At the DFT-r2SCAN level, Ca1 O4 V2 in Fd-3m shows a net spin moment of 0.57 μB per atom.

At the DFT-PBEsol level, MnBeSe2 in P-4m2 (spins 120° spiral) shows a net spin moment of 0.00 μB per atom.

At the AK13 level, Ba1 Cr2 O5 in Pmmn shows a net spin moment of 0.00 μB per atom.

According to DFT-r2SCAN, Ruddlesden–Popper SRO327 in I4/mmm (-1% biaxial strain in the (110) plane) has a net spin moment of 0.34 μB per atom.